First-principles data

Calculations on vacancy-mediated migration of vanadium in Ta$_{2}$AlC [P6$_{3}$/mmc, No. 194] (occupying the Al lattice site, associated with a missing Al atom) with RPBE on r2SCAN geometries yield a magnetic moment of V (at the transition state) of 0 μB. With r²SCAN, we obtain for the (P$_\text{Si}$ + F$_\text{O}$) complex in zircon (ZrSiO$_{4}$) (defect charge 0, Cs point symmetry) a mean distance from P to 3 O neighbours (for the defect's P) of 1.582 Å, a bond length F-Zr (the shortest at the defect) of 2.077 Å and a net spin moment of 0 μB. Calculations on the (Vac$_\text{P}$ + Cd$_\text{In}$) complex in InP (ground-state structure at each charge state q) with r²SCAN yield a transition level above valence band (+2/0) of 0.18 eV, a pressure coefficient of the transition level's height above the valence band (+2/0) of -108 meV/GPa and a pressure coefficient of the transition level's depth below the conduction band (+2/0) of 193 meV/GPa. Calculations on a Zn atom (bonded to 3 O; to 4 O without the defect; 3.38 Å from the defect) at an O vacancy holding one H (charge +1; as H on metal; the missing O was bonded to 1 In and 2 Ga; nearest metals Ga at 2.0 Å, In at 2.1 Å, Ga at 2.2 Å, Ga at 3.1 Å and In at 3.6 Å) in a-InGaZnO (In:Ga:Zn = 1:4:1) with r²SCAN (remark: such values missed their lab check; a learned potential made the glass) yield a quadrupole coupling C_Q of ⁶⁷Zn of 45.8 MHz and a field-gradient asymmetry η of 0.78.